Calculated properties

BaMgSn3 (I-4m2) / DFT-r2SCAN / imaginary dielectric function ε2 (interband only) at 0.5 eV 8.6 / imaginary dielectric function ε2 (interband only) at 0.75 eV 33 / imaginary dielectric function ε2 (interband only) at 1 eV 37 / imaginary dielectric function ε2 (interband only) at 1.25 eV 34 / imaginary dielectric function ε2 (interband only) at 1.5 eV 29 / imaginary dielectric function ε2 (interband only) at 2 eV 27
Li2AgPb (F-43m) / DFT-r2SCAN / imaginary dielectric function ε2 (interband only) at 3 eV 15 / imaginary dielectric function ε2 (interband only) at 5 eV 5.2
Sr2PtCu3Ga4 (P-4m2) / DFT-r2SCAN / imaginary dielectric function ε2 (interband only) at 3 eV 4.9 / imaginary dielectric function ε2 (interband only) at 5 eV 6.9
Ba2Pt (P-3m1) / r²SCAN+rVV10 / imaginary dielectric function ε2 (interband only) at 3 eV 3.1 / imaginary dielectric function ε2 (interband only) at 5 eV 3.9
Ta5W4Cu (P4/mmm) / DFT-r2SCAN / imaginary dielectric function ε2 (interband only) at 3 eV 17 / imaginary dielectric function ε2 (interband only) at 5 eV 18
La2YScS4 (P2/m) / DFT-r2SCAN / imaginary dielectric function ε2 (interband only) at 0.5 eV 54 / imaginary dielectric function ε2 (interband only) at 0.75 eV 11 / imaginary dielectric function ε2 (interband only) at 1 eV 4.2 / imaginary dielectric function ε2 (interband only) at 1.25 eV 2.7 / imaginary dielectric function ε2 (interband only) at 1.5 eV 2.1 / imaginary dielectric function ε2 (interband only) at 2 eV 1.9
Ba2Ga3Al4Sn (P-4m2) / DFT-r2SCAN / imaginary dielectric function ε2 (interband only) at 3 eV 18 / imaginary dielectric function ε2 (interband only) at 5 eV 5.0
BaTiTe3 (P63/mmc) / r²SCAN+rVV10 / imaginary dielectric function ε2 (interband only) at 0.5 eV 12 / imaginary dielectric function ε2 (interband only) at 0.75 eV 12 / imaginary dielectric function ε2 (interband only) at 1 eV 13 / imaginary dielectric function ε2 (interband only) at 1.25 eV 12 / imaginary dielectric function ε2 (interband only) at 1.5 eV 9.5 / imaginary dielectric function ε2 (interband only) at 2 eV 7.4
NbMn2 (Fd-3m) / DFT-r2SCAN / imaginary dielectric function ε2 (interband only) at 3 eV 20 / imaginary dielectric function ε2 (interband only) at 5 eV 11
Li8CdGa2 (R-3m) / DFT-r2SCAN / imaginary dielectric function ε2 (interband only) at 3 eV 7.4 / imaginary dielectric function ε2 (interband only) at 5 eV 3.4
La2Au4ZnGa3 (P-4m2) / DFT-r2SCAN / imaginary dielectric function ε2 (interband only) at 3 eV 8.4 / imaginary dielectric function ε2 (interband only) at 5 eV 7.8
HfZr4Ru (C2/m) / DFT-r2SCAN / imaginary dielectric function ε2 (interband only) at 3 eV 19 / imaginary dielectric function ε2 (interband only) at 5 eV 9.9
Ta5AlSi2 (I4/mcm) / DFT-r2SCAN / imaginary dielectric function ε2 (interband only) at 3 eV 15 / imaginary dielectric function ε2 (interband only) at 5 eV 12
TbPt2Ge2 (P4/nmm) / DFT-r2SCAN / imaginary dielectric function ε2 (interband only) at 0.5 eV 49 / imaginary dielectric function ε2 (interband only) at 0.75 eV 35 / imaginary dielectric function ε2 (interband only) at 1 eV 29 / imaginary dielectric function ε2 (interband only) at 1.25 eV 22 / imaginary dielectric function ε2 (interband only) at 1.5 eV 19 / imaginary dielectric function ε2 (interband only) at 2 eV 13
TmIrGe (Pnma) / DFT-r2SCAN / imaginary dielectric function ε2 (interband only) at 0.5 eV 22 / imaginary dielectric function ε2 (interband only) at 0.75 eV 25 / imaginary dielectric function ε2 (interband only) at 1 eV 22 / imaginary dielectric function ε2 (interband only) at 1.25 eV 22 / imaginary dielectric function ε2 (interband only) at 1.5 eV 19 / imaginary dielectric function ε2 (interband only) at 2 eV 13
Pd4Ag3Al (I4/mmm) / DFT-r2SCAN / imaginary dielectric function ε2 (interband only) at 0.5 eV 64 / imaginary dielectric function ε2 (interband only) at 0.75 eV 38 / imaginary dielectric function ε2 (interband only) at 1 eV 25 / imaginary dielectric function ε2 (interband only) at 1.25 eV 23 / imaginary dielectric function ε2 (interband only) at 1.5 eV 20 / imaginary dielectric function ε2 (interband only) at 2 eV 17